GGA-PBEsol run on CuAl3 (C2/m), Ga substituting for Al (next to 8 Al and 4 Cu), 1 in 27 finished: DOS within ~0.4 eV of E_F = 0.337 states/eV per atom
PW91 run on Pt (Fm-3m) (remark: doubtful) finished: DOS within ~0.4 eV of E_F = 1.557 states/eV per atom
GGA-PBE run on TiNbRu4Al2 (R-3m, No. 166), neutral Al vacancy defect, 32-atom supercell (remark: doubtful) finished: DOS within ~0.4 eV of E_F = 0.659 states/eV per atom
r2SCAN+rVV10 run on NbW3Se8 (Pmm2) finished: DOS within ~0.4 eV of E_F = 0.239 states/eV per atom
GGA-PBEsol run on Ti2WSi6 (C222) finished: DOS within ~0.4 eV of E_F = 0.306 states/eV per atom
revTPSS run on 4Hb-TaSe2 (P63/mmc), I substituting for Se (site 1 of 2), 1 in 24 finished: DOS within ~0.4 eV of E_F = 0.543 states/eV per atom
GGA-PBEsol run on Ca3VCAs2 (P-6m2, No. 187), neutral As vacancy defect, 28-atom supercell finished: DOS within ~0.4 eV of E_F = 0.621 states/eV per atom, spin polarization P close to the Fermi level = 26.47 %, total magnetization of the cell = 8.448 μB, largest atomic spin magnetic moment = 1.971 μB
GGA-PBEsol run on Sc7Cl10 (C2/m) finished: DOS within ~0.4 eV of E_F = 0.556 states/eV per atom
r²SCAN run on K4PCl (R-3m, No. 166), S at the P position, 1/4 substitution finished: DOS within ~0.4 eV of E_F = 0.115 states/eV per atom
GGA-PBE run on CoAl2 (P-3m1, No. 164), neutral Co on the Al site, 27-atom supercell finished: DOS within ~0.4 eV of E_F = 0.725 states/eV per atom, spin polarization P close to the Fermi level = -22.59 %, total magnetization of the cell = 5.475 μB, largest atomic spin magnetic moment = 0.856 μB
r²SCAN run on TlBPAs (R3m, No. 160) finished: DOS within ~0.4 eV of E_F = 0.108 states/eV per atom
rSCAN run on LaThIr6B4 (P6/mmm) finished: DOS within ~0.4 eV of E_F = 0.337 states/eV per atom
GGA-PBEsol run on Ni2Al5 (R-3m), Si substituting for Al (site 2 of 3), 1 in 20 finished: DOS within ~0.4 eV of E_F = 0.386 states/eV per atom
GGA-PBEsol run on HfZrCN (R3m), neutral Hf vacancy, 28-atom cell finished: DOS within ~0.4 eV of E_F = 0.177 states/eV per atom
r²SCAN run on WNb3 (Pmmm), Ta substituting for Nb (site 1 of 3), under -0.8% of biaxial strain in the (100) plane ({110} on the underlying cubic axes), 16.7% Ta finished: DOS within ~0.4 eV of E_F = 0.987 states/eV per atom
LDA run on Ta3Nb2 (C2/m, No. 12), Pb at the Ta position (site 2 of 2), 1/15 substitution finished: DOS within ~0.4 eV of E_F = 1.053 states/eV per atom